DFT results

compound	symmetry	system	functional	configurational energy relative to the ordered Pm structure containing 46% unlike pairs [meV/atom]
Ni2Fe2Co2Pd	Pm	Pm order with 42% unlike pairs	MACE-MPA-0 (machine-learned potential)	3.243